the reaction chd* → cyclo[CH2CHCHCHCHCH]* + H* on Rh(111) precovered with 2.5 Me-amd per nm² (1.57 nm² cell, Me-amd: N,N'-dimethylacetamidinate, chd: 1,3-cyclohexadiene) was studied in rev-vdW-DF2, where its dTS(C-H), breaking bond equals 1.31 Å, its magnitude of the TS imaginary frequency with the slab atoms held fixed equals 245 1/cm, its q_ads(TS), net Bader charge equals -0.21 e and its zero-point vibrational energy correction to the forward reaction barrier equals -0.12 eV.
Within rev-vdW-DF2, the reaction Ru(CH2CHCHCH2)(PhEt)* → Ru(CH2CHCCH2)(PhEt)* + H* on Ru(10-15) precovered with 1.2 PhEt per nm² (1.69 nm² cell, PhEt: ethylbenzene) is found to have a dTS(C-H), breaking bond of 1.61 Å, a magnitude of the TS imaginary frequency with the slab atoms held fixed of 804 1/cm, a q_ads(TS), net Bader charge of -0.94 e and a zero-point vibrational energy correction to the forward reaction barrier of -0.14 eV.
Within rev-vdW-DF2, CH₃CH(ads) → CH₂CH(ads) + H(ads) on Al/Cu-terminated η2-CuAl(001) in the b < c < a axis setting is found to have a dTS(C-H), breaking bond of 1.80 Å, a magnitude of the TS imaginary frequency with the slab atoms held fixed of 638 1/cm, a q_ads(TS), net Bader charge of -1.49 e and a zero-point vibrational energy correction to the forward reaction barrier of -0.16 eV.
Within rev-vdW-DF2, the reaction (CH₃)₃CNH₂* → CH₃C(CH₂)(CH₃)NH₂* + H* on Mo(110) with 1.1 toluene per nm² preadsorbed (simulation cell of 1.75 nm² in the surface plane) is found to have a dTS(C-H), breaking bond of 1.53 Å, a magnitude of the TS imaginary frequency with the slab atoms held fixed of 1055 1/cm, a q_ads(TS), net Bader charge of -0.38 e and a zero-point vibrational energy correction to the forward reaction barrier of -0.18 eV.